First-principles data

| Crystal | Symmetry | Theory | Result |
|---|---|---|---|
| In₂GaSn₃ | C2/m, no. 12 | r2SCAN | intraband plasma frequency 6.92 eV; r.m.s. Fermi speed 10.0 ×10⁵ m/s; ρ·λ 11.1 ×10⁻¹⁶ Ω m²; lowest free-carrier plasma energy 6.77 eV; largest principal plasma frequency 7.02 eV; product of resistivity and electron mean free path along the most favourable axis 10.8 ×10⁻¹⁶ Ω m² |
| La₄GaTeS₂ | P2/m, no. 10 | r²SCAN+rVV10 | density of states at the Fermi energy 0.53 per eV per atom |